DFT results

tin lead silicide (Sn5Pb3Si2) (space group Imm2, orthorhombic) was studied in PET-MAD-S 1.6 (machine-learned potential), where its bulk modulus equals 42 GPa.

Within PET-OMat-S (machine-learned potential), FeCoGa (space group P3m1) is found to have a bulk modulus of 164 GPa.

Within PET-OMAD-S (machine-learned potential), Cu3AgZn2Si2S8 (space group C2) is found to have a bulk modulus of 84 GPa.

Within DFT-PBEsol, the W-Co-Pt-Ni compound W2Co3PtNi2 (space group Pmm2, orthorhombic) is found to have a bulk modulus of 293 GPa.

Within PET-OMat-S+D3(BJ) (machine-learned potential), ordered In0.75Ga0.25P (space group I-42m, tetragonal) (lattice fixed to that of In3GaAs4) is found to have a bulk modulus of 36 GPa.

Within SevenNet-l3i5+D3(BJ) (machine-learned potential), sodium magnesium yttrium iodide (NaMgYI6) (space group P312, trigonal) is found to have a bulk modulus of 21 GPa.

zinc metasilicate (ZnSiO3) (space group R32, rhombohedral) was studied in SevenNet-l3i5 (machine-learned potential), where its bulk modulus equals 202 GPa. As measured, ZnSiO3 (high-pressure P21/c clinopyroxene) has a bulk modulus of 68 GPa (high-pressure phase, K0 referred to zero pressure).

Within MACE-MPA-0 (machine-learned potential), ordered MgSn0.5Si0.5N2 (space group I-4, tetragonal) is found to have a bulk modulus of 140 GPa.

V2PtAuNi8 (space group P-4m2) was studied in MACE-MPA-0 (machine-learned potential), where its bulk modulus equals 222 GPa.

the Sc-V compound ScV2 (space group P6/mmm, hexagonal) was studied in DFT-PBEsol, where its bulk modulus equals 126 GPa.

the Cu-Ir-Cd compound Cu3IrCd8 (space group Pm-3m, cubic) was studied in HISS, where its bulk modulus equals 63 GPa.

yttrium silver oxide (YAgO2) (space group R-3m, rhombohedral) was studied in DFT-r2SCAN, where its bulk modulus equals 116 GPa.

Within EAM (force field), Ti4FePd3 (space group P4/mmm) is found to have a bulk modulus of 124 GPa.

Within MACE-MPA-0 (machine-learned potential), zirconium ruthenium selenide (Zr6RuSe) (space group P-1, triclinic) is found to have a bulk modulus of 107 GPa.

carbon diselenide (CSe2) (space group Pa-3, cubic) was studied in r2SCAN+D3(BJ), where its bulk modulus equals 7 GPa.

Within r2SCAN+D3(BJ), SnPtSSe3 (space group Pm, monoclinic) is found to have a bulk modulus of 41 GPa.